{"compound": "MoP", "space_group": "P-6m2, #187", "system": "unsupported 1.12-nm-thick nanosheet with (10-10) faces, made, asymmetric slab of 8 atomic layers, ordered N adlayer (9.7 atoms/nm²) on the P-terminated top surface", "method": "RPBE on rescaled r²SCAN geometries", "remark": "this method missed its lab check on elements' work functions", "mean work function φ (upper and lower surfaces) [eV]": 4.51}
{"compound": "reaction Cu(CH3N(CH3)CH2C(CH3)O)(dmap)* → Cu(dmap)* + CH3N(CH3)CH2C(CH3)O* on Cu(111)", "system": "dmap: 1-dimethylamino-2-propoxide", "method": "RPBE//rev-vdW-DF2", "remark": "this method puts whole depositions too far uphill", "energy of reaction with all species adsorbed separately [eV]": 0.32}
{"compound": "reaction MoCl* → Mo* + Cl* on Mo/Si-terminated tetragonal MoSi2(110)", "method": "r²SCAN+rVV10//rev-vdW-DF2", "remark": "the same calculation in rev-vdW-DF2 missed its lab check", "forward activation barrier from the adsorbed reactant [eV]": 0.96}
{"compound": "intermediate INT1 of aqueous-phase Si–N bond scission by OH⁻ in the Si3N4 model cluster SiF3-NH2", "system": "3 further explicit waters, etchant at 1 mol/L, associative path; at this point: adduct", "method": "B3LYP-D4/C-PCM", "Si–N distance to the leaving group [Å]": 1.695, "Si–O distance to the incoming group [Å]": 1.850, "angle θ between the newly formed bond and the bond to the leaving group (LG) [degrees]": 92}
{"compound": "diamond cubic Si", "space_group": "Fd-3m", "system": "Pt on Si's site next to interstitial Na, net spin 0 μB at charge +1 and 1 μB at charge 0", "method": "r²SCAN", "remark": "the spin is unsure; such energies were too low in their lab check", "vertical luminescence energy for conduction-band electron capture, initial defect charge +1 [eV]": 0.31, "vertical absorption energy for exciting an electron from the defect at charge 0 to the conduction band [eV]": 0.55, "vertical luminescence energy for valence-band hole capture, initial defect charge 0 [eV]": 0.22, "vertical optical ionization energy, hole to the valence band, initial charge state +1 [eV]": 0.46}
{"compound": "gas-phase insertion Ru(CH3)Cp(CO)2 + SiH2 → Ru(SiH2CH3)Cp(CO)2", "method": "ωB97X-D3(BJ)", "reacting Ru-C bond length in reactant 1 [Å]": 2.12, "Mayer bond order of the reacting Ru-C bond in the first reactant": 0.94, "Ru Hirshfeld charge (first reactant) [e]": 0.33}
{"compound": "scandium-doped TiO2 in the rutile phase (3 Sc replacing Ti, 1 Sc interstitial, 16-f.u. cell)", "system": "most stable configuration found, fully relaxed cell, P1 symmetry, parent rutile axes a ≤ b, monodomain response at 0 K and fixed strain", "method": "PBEsol", "remark": "the same calculation in r2SCAN+rVV10 missed its lab check; the rutile cell can't hold a distortion that may lower it; undoped rutile TiO2 comes out much too soft", "effective k value along c over ±1 MV/cm": 60.8, "change in c-axis polarization on applying 1 MV/cm along c with the stiffer polarity [μC/cm2]": 5.26, "stored energy per unit volume at 1 MV/cm applied along c in the stiffer sense [J/cm³]": 2.62, "change in c-axis polarization on applying 1 MV/cm along c with the softer polarity [μC/cm2]": 5.33, "stored energy density W at E = 1 MV/cm (E ∥ c, softer sense) [J/cm³]": 2.67}
{"compound": "cubic diamond (C)", "system": "Cd on a lattice site, defect charge of -2", "method": "HSE06", "remark": "from a small supercell, whose images affect the defect strongly", "Cd–C distance to the 4 nearest C neighbors [Å]": 1.90, "stretching force constant between cadmium and each of its 4 nearest carbon atoms [eV/Å²]": 28.5}
{"compound": "gas-phase reaction HfCp2Cl2 + SiF(OH)(OSiH3)2 → Hf(OSiF(OSiH3)2)Cp2Cl + HCl", "system": "second reactant: a molecular model of a silanol beside a fluoride; surface modeled: silica", "method": "PBE0-D3(BJ)//ωB97X-D3(BJ)", "remark": "not checked against measurements; the saddle lies below the separated products", "activation enthalpy at 298 K relative to the separated reactants on the singlet surface [kJ/mol]": -4.8}
{"compound": "wurtzite GaN doped with 8.33% In on the cation sites", "system": "(0001) film, -2% biaxial strain, one Ga44In4N48 SQS", "method": "r²SCAN+rVV10", "remark": "not checked against measurements", "a-axis lattice constant [Å]": 3.143, "lattice parameter c [Å]": 5.272}
{"compound": "amorphous InGaZnO4 quenched at 270 K/ps", "system": "Ga atom (bonded to 4 O; 2.61 Å from the defect) at interstitial H (charge -1; as H on metal; nearest metals Zn at 1.6 Å, Ga at 2.4 Å, Ga at 2.6 Å, Zn at 3.3 Å and Zn at 3.4 Å)", "method": "r²SCAN", "remark": "such values missed their lab check; a learned potential made the glass; usually not the lowest form at this charge; includes a lasting rearrangement of the glass", "⁷¹Ga C_Q [MHz]": -24.6, "EFG asymmetry parameter η": 0.56}
{"compound": "amorphous indium gallium zinc oxide with an atomic ratio of In:Ga:Zn = 10:1:1", "system": "O atom (bonded to 4 In; 2.65 Å from the defect) at an O vacancy (charge +2; the missing O was bonded to 4 In; nearest metals In at 2.3 Å, In at 2.4 Å, In at 2.4 Å, In at 2.8 Å and In at 3.4 Å)", "method": "r²SCAN", "remark": "such values missed their lab check; a learned potential made the glass", "C_Q(¹⁷O) [MHz]": 1.89, "EFG asymmetry parameter η": 0.89}
{"compound": "GaN", "system": "W on the Ga site, defect charge of +3", "method": "HSE06", "remark": "from a small supercell, whose images affect the defect strongly", "on-site force constant of W along the softest direction [eV/Å²]": 47.3, "middle eigenvalue of the on-site force-constant matrix of W [eV/Å²]": 51.3, "W self-force constant along the stiffest principal axis [eV/Å²]": 51.3}
{"compound": "Ta (bcc) Sigma 19 (331)/[1-10] symmetric tilt boundary", "method": "PBEsol", "remark": "not checked against measurements; may depend on the cell's size", "ideal work of separation [J/m2]": 4.33}
{"compound": "the gas-phase dissociative electron attachment e⁻ + NEtMe → CH3NCHCH3 + H⁻", "system": "parent molecule: ethylmethylaminyl radical", "method": "r²SCAN-D4//ωB97X-D3(BJ)", "remark": "not checked against measurements", "reaction threshold energy from thermochemistry at 0 K [eV]": 0.75}
{"compound": "gaseous AuMe", "system": "name: methylgold", "method": "ωB97X-D3(BJ)", "Hirshfeld charge on Au [e]": 0.12, "charge on the methyl ligand from Hirshfeld population analysis [e]": -0.12}
{"compound": "unsupported 16-cation-layer (101) slab cleaved from ferroelectric o-HfO2 (Pca21)", "system": "without surface passivation, polar axis along [001], surfaces designated by the film's polarization as cut", "method": "r²SCAN+rVV10", "remark": "not checked against measurements; the film left that phase as it relaxed, and what it became depends on the search; the phase may yet survive in DFT; a lower form may have been missed", "mean bond distance from O to its 2 nearest-neighbor cations at the surface the polarization points toward [Å]": 2.01, "mean Bader charge of 2-coordinate oxygen at the positively polarised face [e]": -1.28, "mean bond distance from O to its 3 nearest-neighbor cations at the surface the polarization points toward [Å]": 2.12, "mean Bader charge of 3-coordinate oxygen at the positively polarised face [e]": -1.33}
{"compound": "the gas-phase ion-pair formation e⁻ + Ni(MeCp)2 → Ni(MeCp)⁺ + MeCp⁻ + e⁻", "method": "PBE0-D3(BJ)//ωB97X-D3(BJ)", "remark": "not checked against measurements; a ground state's spin is unsure", "reaction threshold energy from thermochemistry at 0 K [eV]": 8.49}
{"compound": "clean (100) surface of TiN", "system": "O atom (in CH3O2S; bonded to S, and to Ti of the surface; one of 2 alike) of reacted MeSO3H (split into CH3O2S (on Ti) and OH (on Ti)), areal coverage of 0.86 per square nanometer", "method": "PBEsol ΔSCF on r²SCAN+rVV10 geometries", "remark": "not checked against measurements; other products may be lower", "core-level O 1s binding-energy shift (relative to O bonded to S in gaseous MeSO3H, after adding the adsorbate-free surface's work function) [eV]": -3.43}
{"compound": "o-phase Hf0.5Zr0.5O2 with W(001) top and bottom electrodes and 6.0 added O per nm²", "system": "added F atom (bonded to 2 Hf at 2.23 to 2.45 Å and 1 W at 2.31 Å; 1.9 Å into the orthorhombic Hf0.5Zr0.5O2 from the electrode's outer plane that the polarization points away from) at F on O's site (1.9 Å into the orthorhombic Hf0.5Zr0.5O2 from the electrode's outer plane that the polarization points away from) in a stack", "method": "r²SCAN ΔSCF", "remark": "atoms' shifts narrowly missed their lab check; one small model of the interface; the stack has a lower, rebuilt form; the oxide's binding energies are probably too high", "binding energy of the fluorine 1s core level from the Fermi energy, calibrated using one experimental line [eV]": 685.07}
{"compound": "alpha-TeO2", "space_group": "P41212", "system": "interstitial Al", "method": "DD-RSH-CAM", "remark": "this charge state isn't settled", "d_min(Al–O), q = +3 [Å]": 1.72, "d_min(Al–O), q = +1 [Å]": 1.71}
{"compound": "clean ruthenium (0001) surface", "system": "reaction [C2H5S]* + Ru(EtCp)2 → EtCp* + [C2H5S]Ru(EtCp) (Ru(EtCp)2 = bis(ethylcyclopentadienyl)ruthenium) at a full inhibitor layer of diethyl disulfide (bound by Et2S2 → 2 C2H5S*; 2.5 per nm²), surface cell area 1.57 nm²", "method": "rev-vdW-DF2//r²SCAN+rVV10", "remark": "not checked against measurements; from a constrained structure, not a true saddle", "transition-state energy referenced to the reactants at infinite separation [eV]": 3.66, "barrier height measured from the adsorbed state [eV]": 4.15}
{"compound": "a 5-atom Ru cluster on bare wurtzite ZnO(10-10)", "system": "lowest flat-lying form", "method": "r²SCAN+rVV10", "remark": "the flat form isn't level", "shortest Ru-Ru bond length in the cluster [Å]": 2.23, "d_min to surface O [Å]": 1.89, "Bader net charge on the supported cluster (positive = electron-deficient) [e]": 0.55, "ms of the cluster (Hirshfeld, net) [Bohr magnetons]": 0.0, "E_adh, frozen free-cluster reference (positive = bound) [eV]": 7.10}
{"compound": "aqueous conversion of [As(C3H2O4)(OH)4]⁻ (trigonal bipyramidal, singlet, ligand bound by 1 carboxyl O) to [As(C3H3O4)(OH)5]⁻ (octahedral, singlet, ligand bound by 1 carboxyl O, protonated at carboxyl O)", "system": "balanced by liquid water; ligand, in any protonation state: malonate", "method": "LC-ωPBE-D3(BJ)/SMD//B3LYP-D4 with no outer waters", "remark": "not checked against measurements", "standard Gibbs energy change (ΔG°, 25 °C) [kJ/mol]": 19.5}